DFT results

| Compound | Case | Method | Remark | Quadrupole coupling C_Q of ¹⁷O [MHz] | Field-gradient asymmetry η |
|---|---|---|---|---|---|
| low-density non-crystalline InGaZnO$_4$ (mass density 5.24 g/cm³) | O atom (bonded to 1 In and 2 Ga; 3.73 Å from the defect) at an O vacancy holding two H (charge +2; as one H on metal and a hydroxyl; the missing O was bonded to 2 Ga and 2 Zn; nearest metals Ga at 1.8 Å, Ga at 1.9 Å, Zn at 2.6 Å, Zn at 3.4 Å and Zn at 3.6 Å) | r2SCAN | such values missed their lab check; a learned potential made the glass; includes a lasting rearrangement of the glass | 5.34 | 0.36 |